formula; space group; system; method; lattice constant a [Å]; lattice constant c [Å]; mean distance from the doped site to its 6 nearest neighbours [Å]; change in volume per atom [%]
KBa2Nb3O9; P-3m1; W on the Nb site (WNb) (site 2 of 2), doped with 16.7% tungsten; DFT (PBEsol); 5.711; 6.999; 1.987; -0.688